Computed values

crystal & space group & method & formation energy from the elements [eV per atom] \\
\hline
Ni4AgSb & C2/m & r²SCAN & 0.11 \\
Zr5Ga & P4/mmm, no. 123 & r2SCAN+SOC & -0.16 \\